HfRh3 (Pm-3m), Ti substituting for Hf, 1 in 8 by r²SCAN => density of states within about 0.4 eV of the Fermi level 0.845 states/eV per atom
TaWMoN3 (tantalum tungsten molybdenum nitride) (#156), Nb substitutional on Ta (Nb_Ta), 1 in 4 by GGA-PBEsol => substitution energy -0.17 eV
ordered Si0.125Ge0.875 (#215) by r²SCAN => theoretical band gap 0.49 eV
MgSiO3 (C2/m), (001) surface, 5.5 Å film by revPBE => ionization energy 6.21 eV
SiO2, (110) slab, about 12 Å thick, with S for the outermost O by r²SCAN => ionization energy 7.42 eV
(010) Si3CSn2 surface (#44), 11.8 Å film by GGA-PBEsol => work function 4.38 eV
BiSbTe3 (#10), 2D sheet, 1 layer by PBE+D3(BJ) => electron affinity 4.24 eV
ordered In0.5Ga0.5As0.5Sb0.5 (#160), neutral As-on-In antisite defect (As_In), 28-atom cell by GGA-PBE => mean outward shift of the defect site's first shell of neighbours -0.019 Å, largest shift of a host atom 0.040 Å
ScIn3Te4 (I-42m), (100) surface, 4.1 Å film by LDA => electron affinity 4.56 eV
ordered Sr0.5Ca0.5Zn2P2 (#2) by r²SCAN => lattice constant a 4.048 Å, lattice constant b 7.009 Å, lattice constant c 8.055 Å
cubic perovskite SrNbO3 (Pm-3m) by GGA-PBEsol => bulk modulus 190 GPa
Ge3SiO8 (C2/m), neutral Si vacancy, 48-atom cell by GGA-PBEsol (remark: doubtful: the moment doesn't fit the electron count, so bands are partly filled on this k-mesh) => net spin moment of the cell 3.475 μB, largest spin moment on one atom 0.374 μB
ordered Hf0.75Ti0.25N (#166), C substitutional on N (C_N) (next to 6 Hf), 6.25% C by optB88-vdW => density of states within about 0.4 eV of the Fermi level 0.327 states/eV per atom
PbSi5 (lead silicide) (#156), Al substitutional on Pb (Al_Pb), 1 in 4 by GGA-PBEsol => lattice constant a 3.944 Å, lattice constant c 9.903 Å, mean distance from the doped site to its 4 nearest neighbours 2.411 Å, change in volume per atom -2.127 %
InGa4P5 (Imm2), (100) surface, 7.9 Å film by GGA-PBE => surface energy 0.68 J/m²
Ti-Mo compound TiMo (#65), (010) surface, 21.0 Å film by r²SCAN => density of states within about 0.2 eV of the Fermi level 1.110 states/eV per atom